Calculated properties

Formula & Space group & Functional & Result \\
\hline
Ga12Rh6Sr & R-3m & r2SCAN & 400–700 nm absorption cross section per volume of a sphere in water in the small-particle limit 16 μm²/μm³; 700–1350 nm absorption cross section per volume of a sphere in water in the small-particle limit 6.0 μm²/μm³ \\
MgMnO12P3Ti & Cc & r2SCAN+U & n-type DOS effective mass 2.6 m_e; effective density of states in the conduction band at 300 K 1e+20 per cm³; energy separation to the next conduction band of the same spin 0.35 eV; energy of the opposite-spin conduction band minimum above the CBM 1.02 eV; effective mass of a hole (m*h) 3.2 m_e; hole DOS effective mass 2.3 m_e \\
BaCuO5Ru & C2/c & r2SCAN+U & density of states at the Fermi energy 0.32 per eV per atom \\
Cu6La2Sr & P6/mmm & r2SCAN & modulus of rigidity (G) 16.3 GPa; Young's modulus (Y) 45.2 GPa; Poisson ratio (ν) 0.38; D_calc 6.54 g cm⁻³; hydrostatic bulk modulus 62.1 GPa; universal anisotropy 0.23 \\